Simulation summary

Ge$_4$Ni$_3$Pt [#6], Cu$_\text{Ni}$ center (site 2 of 3), 16.7% Cu
functional: MS0
density of states N(E) averaged over approximately E$_F$ ± 0.4 eV: 0.328 states/eV per atom

HfP$_2$Y [#166], (11$\bar{2}$0)-oriented surface, 5.7 Å film
functional: HISS+SOC
calculated E$_g$: 0.00 eV

AsFSrZn, film, in (100) orientation,, about 8 Å thick, with Sb for the outermost As
functional: HSE06 hybrid DFT
calculated E$_g$: 1.12 eV

CdIr$_8$Mg$_5$Si$_2$ [#38]
functional: r2SCAN meta-GGA
mean Mg–neighbor distance (8 nearest neighbors): 2.661 Å

Ca$_2$HgI$_4$ [#166], two-dimensional structure, 2 layers
functional: r2SCAN meta-GGA
hole conductivity effective mass (directional harmonic mean): 3.514 m_0

InAl3P2Sb2 [R3m], Sn substituting for Sb (next to 4 Al), 1 in 8
functional: r²SCAN+D3(BJ)
remark: doubtful: the moment doesn't fit the electron count, so bands are partly filled on this k-mesh
total spin magnetic moment of the cell: 0.556 μ_B
largest on-site spin moment: 0.095 μ_B

ordered ZnS$_{0.25}$Se$_{0.75}$ [#156], neutral Cu$_\text{i}$ center, 32-atom cell
functional: DFT-LDA
remark: doubtful: the moment doesn't fit the electron count, so bands are partly filled on this k-mesh
calculated widest gap in the density of states around E$_F$: 0.664 eV
calculated energy gap between occupied and unoccupied states: 0.000 eV

CaCuLaTe$_3$ [#11]
functional: r2SCAN meta-GGA
formation energy per atom: -1.39 eV/atom